First-principles data

An O atom (in CH4AlO; bonded to H and Al, and to La of the surface; accepting 2 H bonds from O) of the adsorbed product of the step O-AlMe2* + H2O → O-AlMe(OH)* + CH4 (earlier: AlMe3 monomer binds at O-H and loses Me as CH4) on (0001) face of hexagonal-phase La₂O₃ after hydroxylation, with OH at an areal density of 10.0 nm⁻² (adsorbed at an areal density of 0.83/nm²) was studied in r2SCAN ΔSCF on r2SCAN+rVV10 geometries (remark: its lab check passed, but had no case like this; one of several forms of this termination; the surface is metastable, as it has a lower form; the substrate's O line converged slowly; the product may have lower forms), where its initial-state contribution to the O 1s core-level shift relative to the substrate peak equals 1.80 eV. An O atom (bonded to N, and to Hf of the surface) of intact adsorbed N2O on (001)-oriented monoclinic HfO₂ after surface hydroxylation (7.6 × 10¹⁴ OH/cm² in bridging sites) (adsorbed at an areal density of 0.95/nm²) was studied in r2SCAN ΔSCF on r2SCAN+rVV10 geometries (remark: its lab check passed, but had no case like this), where its initial-state contribution to the O 1s core-level shift relative to the substrate peak equals 3.86 eV. An O atom (in O4Ru; bonded to Ru, and to 2 Ga of the surface) of reacted RuO4 (split into O3Ru (on Ga and N) and O (on Ga)) on clean GaN(101̄0) surface (adsorbed at an areal density of 1.01/nm²) was studied in r2SCAN ΔSCF on r2SCAN+rVV10 geometries (remark: not checked against measurements; other products may be lower), where its initial-state contribution to the O 1s core-level shift relative to O bonded to Ru in gas-phase RuO₄ equals -2.74 eV. An O atom (in HO2; bonded to H and O; donating an H bond to O) of reacted O2 (turned into HO2 (with H from the slab, on C)) on low-cristobalite SiO₂(101) covered with OCH₃ at an areal density of 4.9 nm⁻² (adsorbed at an areal density of 0.61/nm²) was studied in r2SCAN ΔSCF on r2SCAN+rVV10 geometries (remark: its lab check passed, but had no case like this; other products may be lower), where its initial-state contribution to the O 1s core-level shift relative to the substrate peak equals 1.26 eV. Within PBEsol ΔSCF on HSE06 geometries, an O atom (bonded to 2 Si at 1.67 Å with an angle of 158°; 1.3 Å from the defect's centre; 0.4 Å into the Si0.75Ge0.25 from the Si0.75Ge0.25/SiO2 interface at the channel's upper face) at a Si vacancy (charge -1; spin moment 1 μB; 1.7 Å into the Si0.75Ge0.25 from the Si0.75Ge0.25/SiO2 interface at the channel's upper face) in a stack of HfO₂/SiO₂ on Si₀.₇₅Ge₀.₂₅(001) pseudomorphically strained to Si (remark: atoms' shifts narrowly missed their lab check; one small model of the interface; the alloy is an ordered stand-in; atoms move off their sites) is found to have an initial-state term of ΔEB(O 1s) relative to the same atom in the defect-free model of -0.22 eV and an O 1s chemical shift due to final-state effects, relative to the same atom in the defect-free system of -0.19 eV.